{"compound": "fluorinated m-HfO₂(1̄11) at a coverage of 18.3 F atoms nm⁻²", "system": "C atom (bonded to O and Co; C-O 1.18 Å, C-Co 1.67 Å) of intact adsorbed CoCp(CO)2, 0.76 nm⁻² coverage", "method": "r²SCAN ΔSCF on r²SCAN+rVV10 geometries", "remark": "not checked against measurements; the surface is metastable, as it has a lower form; a bond of the surface opens; less sure, as electrons probably drifted into a level that the hole pulls down", "core-level C 1s binding-energy shift (relative to C bonded to O and Co in gaseous CoCp(CO)2) [eV]": 0.30, "final-state (screening) part of the C 1s shift (relative to C bonded to O and Co in gaseous CoCp(CO)2) [eV]": -1.35}
{"compound": "pristine Ir(111)", "system": "C atom (bonded to H and 2 C, and to Ir of the surface; C-C 1.44 to 1.48 Å, C-surface Ir 2.16 Å) of intact adsorbed Ir(acac)3, 0.63 nm⁻² coverage", "method": "RPBE ΔSCF on r²SCAN+rVV10 geometries", "remark": "not checked against measurements", "core-level C 1s binding-energy shift (relative to C bonded to H and 2 C in gaseous Ir(acac)3, after adding the adsorbate-free surface's work function) [eV]": 0.48}
{"compound": "polar-face SiO₂/4H-SiC interface model 4", "system": "C atom (bonded to 1 H at 1.08 Å and 3 C at 1.62 to 1.66 Å; 1.2 Å from the defect's centre; 0.9 Å into the 4H-SiC from the interface at the Si face (0001) of 4H-SiC) at a regular C-C bond with added 2 F (charge -2; 0.2 Å into the amorphous SiO2 from the interface at the Si face (0001) of 4H-SiC) in a stack", "method": "r²SCAN ΔSCF on HSE06 geometries", "remark": "atoms' shifts narrowly missed their lab check; one small model of the interface; the passivant doesn't stay bonded at the defect", "XPS binding-energy shift of C 1s from the same atom's defect-free value [eV]": -1.35}
{"compound": "clean TiN(100)", "system": "C atom (in C6H14N; bonded to H, N and 2 C; one of 2 alike) of the adsorbed product of the step SiH3* → SiH2* + H* (earlier: SiH3(NiPr2) dissociates at its bond to NiPr2), 0.86 nm⁻² coverage", "method": "RPBE ΔSCF on r²SCAN+rVV10 geometries", "remark": "not checked against measurements; the product may have lower forms; the hole is probably overscreened in this small cell", "core-level C 1s binding-energy shift (relative to C bonded to H, N and 2 C in gaseous SiH3(NiPr2), after adding the adsorbate-free surface's work function) [eV]": -2.45}
{"compound": "Al₂O₃(11̄02) (α phase, clean surface)", "system": "C atom (bonded to 3 H and C) of intact adsorbed EtSH, 0.82 nm⁻² coverage", "method": "HSE06 ΔSCF on r²SCAN+rVV10 geometries", "remark": "not checked against measurements; at best metastable, as a reacted form is lower", "C 1s ΔBE vs. C bonded to 3 H and C in EtSH gas [eV]": -0.32}
{"compound": "amorphous Si3N4 with 4.3 NH2 and 4.3 NH per nm²", "system": "C atom (in a molecule with no bond to the surface; bonded to N and 2 C) of intact adsorbed aniline, coverage 0.86 per nm²", "method": "HSE06 ΔSCF on r²SCAN+rVV10 geometries", "remark": "not checked against measurements; one small patch, and a learned potential made the glass; the surface is metastable, as it has a lower form", "C 1s CLS (ref. C bonded to N and 2 C in gaseous aniline) [eV]": -1.42}
{"compound": "pristine Mo(110)", "system": "C atom (bonded to H and 2 C, and to 3 Mo of the surface) of intact adsorbed HfCp2Me2, 0.89 nm⁻² coverage", "method": "PBEsol ΔSCF on r²SCAN+rVV10 geometries", "remark": "not checked against measurements; partly dissociated, with a bond stretched by over 18%; at best metastable, as a reacted form is lower", "core-level C 1s binding-energy shift (relative to C bonded to H, 2 C and Hf in gaseous HfCp2Me2, after adding the adsorbate-free surface's work function) [eV]": -0.48}
{"compound": "bare Cu(111)", "system": "C atom (bonded to 3 H and N; one of 2 alike) of intact adsorbed AlH3(NEtMe2), coverage 1.14 per nm²", "method": "RPBE ΔSCF on r²SCAN+rVV10 geometries", "remark": "not checked against measurements; at best metastable, as a reacted form is lower; the hole is probably overscreened in this small cell; a charge-transfer final state, so the main line may lie higher", "core-level C 1s binding-energy shift (relative to C bonded to 3 H and N in gaseous AlH3(NEtMe2), after adding the adsorbate-free surface's work function) [eV]": -0.26}
{"compound": "amorphous SiO2 with 4.1 OH per nm²", "system": "C atom (in C7H9O2Si; bonded to H and 2 C; one of 5 alike) of the adsorbed product of the step O-SiPh(OMe)2* + H2O → O-SiPh(OH)(OMe)* + MeOH (earlier: SiPh(OMe)3 binds at O-H and loses OMe as MeOH), coverage 0.69 per nm²", "method": "r²SCAN ΔSCF on r²SCAN+rVV10 geometries", "remark": "not checked against measurements; one small patch, and a learned potential made the glass; the surface is metastable, as it has a lower form; the product may have lower forms", "core-level C 1s binding-energy shift (relative to C bonded to H and 2 C in gaseous SiPh(OMe)3, a mean over 2 such atoms) [eV]": -0.31, "initial-state part of the C 1s shift (relative to C bonded to H and 2 C in gaseous SiPh(OMe)3, a mean over 2 such atoms) [eV]": 0.29, "final-state (screening) part of the C 1s shift (relative to C bonded to H and 2 C in gaseous SiPh(OMe)3, a mean over 2 such atoms) [eV]": -0.60}
{"compound": "ZrO₂(1̄11) (monoclinic, clean surface)", "system": "C atom (bonded to 3 H and C; one of 4 alike) of intact adsorbed Si(OEt)4, 0.75 nm⁻² coverage", "method": "r²SCAN ΔSCF on r²SCAN+rVV10 geometries", "remark": "not checked against measurements", "core-level C 1s binding-energy shift relative to C bonded to 3 H and C in gaseous Si(OEt)4 [eV]": -0.18, "initial-state part of the C 1s shift (relative to C bonded to 3 H and C in gaseous Si(OEt)4) [eV]": 0.92, "final-state (screening) part of the C 1s shift (relative to C bonded to 3 H and C in gaseous Si(OEt)4) [eV]": -1.10}
{"compound": "pristine Co(0001)", "system": "C atom (bonded to H, 2 C and Ru; C-C 1.42 Å, C-Ru 2.20 Å; one of 6 alike) of intact adsorbed (benzene)(1,3-cyclohexadiene)ruthenium, 1.19 nm⁻² coverage", "method": "PBEsol ΔSCF on r²SCAN+rVV10 geometries", "remark": "not checked against measurements; partly dissociated, with a bond stretched by over 18%; a charge-transfer final state, so the main line may lie higher", "core-level C 1s binding-energy shift (relative to C bonded to H, 2 C and Ru in gaseous Ru(C6H6)(chd), a mean over 6 such atoms, after adding the adsorbate-free surface's work function) [eV]": -0.22}
{"compound": "pristine Al(111)", "system": "C atom (bonded to H, O and 2 C) of intact adsorbed iPrOH, 0.91 nm⁻² coverage", "method": "r²SCAN ΔSCF on r²SCAN+rVV10 geometries", "remark": "not checked against measurements; the hole is probably overscreened in this small cell", "core-level C 1s binding-energy shift (relative to C bonded to H, O and 2 C in gaseous iPrOH, after adding the adsorbate-free surface's work function) [eV]": -0.72, "final-state (screening) part of the C 1s shift (relative to C bonded to H, O and 2 C in gaseous iPrOH, after adding the adsorbate-free surface's work function) [eV]": -2.36}
{"compound": "Ru(0001)-p(2×2)-O (θ = 1/4, hcp sites)", "system": "C atom (bonded to H and 2 C; one of 5 alike) of intact adsorbed PhSH, 0.99 nm⁻² coverage", "method": "PBEsol ΔSCF on r²SCAN+rVV10 geometries", "remark": "not checked against measurements; at best metastable, as a reacted form is lower", "core-level C 1s binding-energy shift (relative to C bonded to H and 2 C in gaseous PhSH, a mean over 5 such atoms, after adding the adsorbate-free surface's work function) [eV]": -0.68}
{"compound": "hexagonal La₂O₃(0001) hydroxylated to 10.0 OH groups/nm²", "system": "C atom (in CH3Al; bonded to 3 H and Al) of the adsorbed product of the step O-H* + O-AlMe2* → (O)2AlMe* + CH4 (earlier: AlMe3 monomer binds at O-H and loses Me as CH4), 0.83 nm⁻² coverage", "method": "r²SCAN ΔSCF on r²SCAN+rVV10 geometries", "remark": "not checked against measurements; one of several forms of this termination; the surface is metastable, as it has a lower form; the product may have lower forms; a little less sure, as it converged slowly", "C 1s binding energy shift relative to C bonded to 3 H and Al in gas-phase trimethylaluminum [eV]": -2.18, "screening contribution to the C 1s CLS relative to gas-phase trimethylaluminum (C bonded to 3 H and Al) [eV]": -0.87}
{"compound": "hydroxylated (0001) surface of wurtzite ZnO with 5.6 bridging OH groups per nm²", "system": "C atom (in C6H18HfN3; bonded to 3 H and N; one of 6 alike) of the adsorbed product of the step O-H* + Hf(NMe2)4 → O-Hf(NMe2)3* + HNMe2, 0.92 nm⁻² coverage", "method": "HSE06 ΔSCF on r²SCAN+rVV10 geometries", "remark": "not checked against measurements; the slab has an unscreened polarization field; the product may have lower forms", "C 1s CLS referenced to C bonded to 3 H and N in free Hf(NMe2)4, average of 8 like atoms [eV]": -1.99}
{"compound": "AlN(0001) with a 3:4 ratio of adsorbed F to top-layer Al", "system": "C atom (bonded to 3 H and Ga, and to Al of the surface; C-Ga 2.10 Å, C-surface Al 2.08 Å) of intact adsorbed GaMe3, 1.00 nm⁻² coverage", "method": "PBEsol ΔSCF on r²SCAN+rVV10 geometries", "remark": "not checked against measurements; the slab has an unscreened polarization field; at best metastable, as a reacted form is lower; a bond of the surface opens", "C 1s binding energy shift with respect to C bound to 3 H and one Ga in gaseous trimethylgallium [eV]": 0.19}
{"compound": "SnO₂(110) (rutile, clean surface)", "system": "C atom (in C3H9Si; bonded to 3 H and Si; C-Si 1.88 Å) of reacted SiMe3Cl (split into C3H9Si (on O) and Cl (on Sn)), 0.78 nm⁻² coverage", "method": "PBEsol ΔSCF on r²SCAN+rVV10 geometries", "remark": "not checked against measurements; other products may be lower", "C 1s binding energy minus that of C bonded to 3 H and one Si in Si(CH3)3Cl gas [eV]": -0.21}
{"compound": "bare zinc-blende ZnS(110)", "system": "C atom (bonded to H, N and C; one of 2 alike) of intact adsorbed pyridine, 0.82 nm⁻² coverage", "method": "PBEsol ΔSCF on r²SCAN+rVV10 geometries", "remark": "not checked against measurements; less sure, as electrons probably drifted into a level that the hole pulls down", "C 1s CLS vs. C bound to H, N and another C in gas-phase C5H5N [eV]": 0.10}
{"compound": "gaseous tetrafluoroethylene (C2F4)", "system": "C atom (bonded to 2 F and C; one of 2 alike), isolated molecule", "method": "all-electron r²SCAN ΔSCF on r²SCAN+rVV10 geometries", "C 1s binding energy shift relative to C bonded to 4 H in gas-phase CH₄ [eV]": 5.35}
{"compound": "bare Si₀.₅Ge₀.₅(100) in the p(2×2) buckled-dimer reconstruction", "system": "C atom (bonded to 2 H and 2 C; one of 2 alike) of intact adsorbed Ru(EtCp)2, 0.82 nm⁻² coverage", "method": "PBEsol ΔSCF on r²SCAN+rVV10 geometries", "remark": "not checked against measurements; one random arrangement of the alloy; partly dissociated, with a bond stretched by over 18%", "core-level C 1s binding-energy shift (relative to C bonded to 2 H and 2 C in gaseous Ru(EtCp)2) [eV]": -0.48}
{"compound": "W(110)-(2×1) with 0.5 ML of O in threefold hollow sites", "system": "C atom (in C2H5Zn; bonded to 3 H and C) of the adsorbed product of the step ZnEt2 → ZnEt* + Et*, 0.88 nm⁻² coverage", "method": "RPBE ΔSCF on r²SCAN+rVV10 geometries", "remark": "not checked against measurements; the product may have lower forms", "C 1s core-level shift vs. C bonded to 3 H and C in gaseous DEZ (adsorbate-free surface work function added) [eV]": -1.08}
{"compound": "4H-SiC", "system": "S_C–Sc_Si center, 4H polytype, charge +1, on the C site with 4 Si at 1.89 Å and the Si site with 4 C at 1.88 to 1.89 Å, atom: C with 3 Si at 1.82 to 1.85 Å and 1 Sc at 2.07 Å, 2.1 Å from the defect", "method": "HSE06 ΔSCF on r²SCAN geometries", "remark": "such values missed their lab check", "C 1s core-level shift relative to the same site in the perfect crystal [eV]": -0.73, "C 1s BE shift referenced to the mean over C sites in the pristine host [eV]": -0.76}
{"compound": "NH₂- and H-passivated Si(100)-2×1 (one of each per dimer, NH₂ lining one side of the row and H the other)", "system": "C atom (in C2H6In; bonded to 3 H and In; one of 2 alike) of the adsorbed product of the step N-H* + InMe3 → N-InMe2* + CH4, 0.85 nm⁻² coverage", "method": "HSE06 ΔSCF on r²SCAN+rVV10 geometries", "remark": "not checked against measurements; the product may have lower forms", "C 1s core-level shift relative to C bonded to 3 H and In in gas-phase InMe3 [eV]": -1.40}
{"compound": "bare (010) surface of NiSi (space group Pnma, b < a and b < c)", "system": "C atom (in C4H9S; bonded to 2 H and 2 C; one of 2 alike) of reacted BuSH (split into C4H9S (on Si) and H (on Si)), 0.89 nm⁻² coverage", "method": "RPBE ΔSCF on r²SCAN+rVV10 geometries", "remark": "not checked against measurements; the thin slab distorts; the surface is metastable, as it has a lower form; other products may be lower; the hole is probably overscreened in this small cell", "core-level C 1s binding-energy shift (relative to C bonded to 2 H and 2 C in gaseous BuSH, the higher in binding energy of 2 such, after adding the adsorbate-free surface's work function) [eV]": -1.04}